ordered YIn₀.₅Ga₁.₅N₃ (space group P31m, trigonal), -1% biaxial strain in the (0001) plane / DFT-PBEsol / strain energy: 1.915 meV atom⁻¹ / mean in-plane stress (negative in compression): -2.097 GPa
ordered Si₀.₅Sn₀.₅ (space group R3̄m, rhombohedral), -1% biaxial strain in the (11-20) plane / PET-OMat-S (machine-learned potential) / strain energy: 1.909 meV atom⁻¹ / mean in-plane stress (negative in compression): -1.151 GPa
CsNaF2 (space group R-3m), +1.5% biaxial strain in the (0001) plane / PET-OMAD-S+D3(BJ) (machine-learned potential) / strain energy: 1.542 meV atom⁻¹ / mean in-plane stress (negative in compression): 0.868 GPa
CeNi₄Cd (space group F4̄3m, cubic), -1.5% uniaxial strain along [001] / DFT-PBE / strain energy: 1.132 meV atom⁻¹ / uniaxial normal stress (compression negative): -1.618 GPa
WTiO₄ (space group Pmn2₁, orthorhombic), -2% biaxial strain in the (001) plane / PET-OMAD-S (machine-learned potential) / strain energy: 6.597 meV atom⁻¹ / mean in-plane stress (negative in compression): -5.144 GPa
Li₆Hf₂O₇ (space group C2/c, monoclinic), +1.5% biaxial strain in the (001) plane / DFT-PBE / strain energy: 3.400 meV atom⁻¹ / mean in-plane stress (negative in compression): 3.762 GPa
B2 rubidium iodide, +2% biaxial strain in the (001) plane, other dimensions held / PET-MAD-S 1.6+D3(BJ) (machine-learned potential) / strain energy: 3.714 meV atom⁻¹ / mean in-plane stress (negative in compression): 0.690 GPa
CoFe (space group Cmmm), -3% biaxial strain in the (001) plane / DFT-PBEsol (remark: doubtful) / strain energy: 29.85 meV atom⁻¹
PtCoO₂ delafossite, -0.75% biaxial strain in the (0001) plane / PET-MAD-S 1.6 (machine-learned potential) / strain energy: 1.968 meV atom⁻¹ / mean in-plane stress (negative in compression): -4.023 GPa
LiTl2InF6 (space group Fm-3m), +1% uniaxial strain along [001] / PET-OMAD-S (machine-learned potential) / strain energy: 0.129 meV atom⁻¹ / uniaxial normal stress (compression negative): 0.273 GPa
antifluorite potassium telluride, -1% biaxial strain in the (110) plane / DFT (LDA) / strain energy: 0.732 meV atom⁻¹ / mean in-plane stress (negative in compression): -0.291 GPa
ordered Mg₀.₅Zn₀.₅O (space group Cmmm, orthorhombic), -1.6% biaxial strain in the (001) plane / DFT-PBE / strain energy: 2.631 meV atom⁻¹ / mean in-plane stress (negative in compression): -2.015 GPa
ordered Hf₀.₅Ti₀.₅O₂ (space group I4̄m2, tetragonal), +0.8% biaxial strain in the (001) plane / MACE-MPA-0 (machine-learned potential) / strain energy: 1.400 meV atom⁻¹ / mean in-plane stress (negative in compression): 2.147 GPa
Hg₃SeTe₂ (space group P3m1, trigonal), -1.2% uniaxial strain along [0001] / optB88-vdW / strain energy: 0.703 meV atom⁻¹ / uniaxial normal stress (compression negative): -0.532 GPa
ordered Sn₀.₅Ge₀.₅Bi₂Te₄, two-dimensional structure, +2.4% biaxial strain in its plane / DFT-PBE / strain energy: 7.987 meV atom⁻¹ / mean normal membrane stress (tension positive): 2.083 N/m
ordered PbS₀.₇₅Se₀.₂₅ (space group Cmmm, orthorhombic), -3% biaxial strain in the (001) plane / PET-OMat-S (machine-learned potential) / strain energy: 14.60 meV atom⁻¹ / mean in-plane stress (negative in compression): -2.932 GPa
YTaO4 (space group I-4m2), +2.4% biaxial strain in the (001) plane, other dimensions held / DFT-r2SCAN (remark: doubtful) / strain energy: 21.30 meV atom⁻¹
ordered Ta₀.₅Nb₀.₅N (space group P6̄, hexagonal), -1.5% biaxial strain in the (0001) plane / MACE-MPA-0 (machine-learned potential) / strain energy: 9.106 meV atom⁻¹ / mean in-plane stress (negative in compression): -8.821 GPa
InGaAsSb (space group Pmm2), -1.5% uniaxial strain along [010] / DFT-PBEsol / strain energy: 1.640 meV atom⁻¹ / uniaxial normal stress (compression negative): -1.211 GPa
Bi₂AsSb₃Se₄Te₅, two-dimensional structure, -1.2% uniaxial strain along a shortest lattice vector / CHGNet 0.3.0 (machine-learned potential) / strain energy: 0.660 meV atom⁻¹ / 2D uniaxial stress σ (positive in tension): -0.071 N/m
CsH₂SbO₄ (space group P2₁, monoclinic), -1.5% biaxial strain in the (001) plane / DFT-PBE / strain energy: 1.116 meV atom⁻¹ / mean in-plane stress (negative in compression): -0.551 GPa
ordered Sn₀.₂Ge₀.₁Si₀.₇ (space group Imm2, orthorhombic), +3% shear strain between [001] and [100] / GFN1-xTB (tight binding) / strain energy: 2.455 meV atom⁻¹ / shearing stress: 1.108 GPa
hcp elemental silver (space group P6₃/mmc, hexagonal), -3.6% biaxial strain in the (0001) plane, other dimensions held / DFT-PBE (remark: doubtful) / strain energy: 37.46 meV atom⁻¹
yttrium oxyorthogermanate (Y₂GeO₅) (space group C2/c, monoclinic), +2.4% biaxial strain in the (100) plane / PET-OMat-S (machine-learned potential) / strain energy: 5.754 meV atom⁻¹ / mean in-plane stress (negative in compression): 2.596 GPa
HfGe₂Si₃N₈ (space group Pm, monoclinic), -0.8% biaxial strain in the (100) plane / MACE-MPA-0 (machine-learned potential) / strain energy: 1.451 meV atom⁻¹ / mean in-plane stress (negative in compression): -2.424 GPa
YSc₆N₇ (space group C2/m, monoclinic), -1% biaxial strain in the (010) plane / MACE-MPA-0+D3(BJ) (machine-learned potential) / strain energy: 3.427 meV atom⁻¹ / mean in-plane stress (negative in compression): -4.795 GPa
Ge₅Si (space group Imm2, orthorhombic), +1% biaxial strain in the (001) plane / DFT-r2SCAN / strain energy: 1.824 meV atom⁻¹ / mean in-plane stress (negative in compression): 1.463 GPa
KTi₂CP (space group P4mm, tetragonal), -2.25% biaxial strain in the (110) plane, other dimensions held / MACE-MPA-0 (machine-learned potential) / strain energy: 7.974 meV atom⁻¹ / mean in-plane stress (negative in compression): -2.808 GPa
Cd₂Bi₂Te₅ (space group P3̄m1, trigonal), -0.75% uniaxial strain along [1-100] / rev-vdW-DF2 / strain energy: 0.240 meV atom⁻¹ / uniaxial normal stress (compression negative): -0.255 GPa
Ba₃Ti₂ZrO₉ (space group Cmmm, orthorhombic), -1.6% biaxial strain in the (001) plane / DFT-r2SCAN / strain energy: 8.394 meV atom⁻¹ / mean in-plane stress (negative in compression): -6.170 GPa
kyanite (Al₂SiO₅) (space group P1̄, triclinic), +1% uniaxial strain along [001] / PET-MAD-S 1.6 (machine-learned potential) / strain energy: 0.824 meV atom⁻¹ / uniaxial normal stress (compression negative): 2.956 GPa
alpha-silicon nitride, +1.6% uniaxial strain along [11-20] / DFT-PBE / strain energy: 2.487 meV atom⁻¹ / uniaxial normal stress (compression negative): 5.098 GPa